Simulation summary

We ran r²SCAN on LaFeCoP2 in No. 119 and found that its formation enthalpy is -0.95 eV per atom.